First-principles data

Crystal	Space group	System	Method	Remark	Heat of formation [eV atom⁻¹]	observed
orthorhombic Ge3Pb2C3	Fmm2, #42	-	MACE-MPA-0 (machine-learned potential)	-	0.84	-
Ba4Zn4SiGePb2	Imm2	-	HSE06	-	-0.47	-
orthorhombic Hf2NbTiN2	Amm2, #38	-	r2SCAN	-	-1.29	-
hexagonal ZrAuCu4	P6/mmm, #191	-	PBEsol	-	-0.10	-
BaSr2CaSe4	P2/m	-	mBEEF	-	-2.24	-
cubic SrHfF6	Fm-3m, #225	R-3 before relaxation	PBEsol	-	-3.86	-
orthorhombic Hf2PtPd	Cmmm, #65	-	SCAN	doubtful: it includes the strain energy of another functional's geometry	-0.97	-
tetragonal sodium azide	I4/mcm, #140	-	LDA	doubtful: it includes the strain energy of another functional's geometry	-0.33	NaN3 (R-3m): formation enthalpy = 21.71 kJ/mol (298 K)
SrSnO3	R-3	-	PBEsol	-	-2.28	-
rhombohedral In2Al5P4As3	R3m, #160	-	MACE-MPA-0 (machine-learned potential)	-	-0.43	-
orthorhombic YRuCu	Imma, #74	-	HSE06	-	-0.30	-
W2IrRh	Cmmm	-	HSE06	doubtful: it includes the strain energy of another functional's geometry	-0.28	-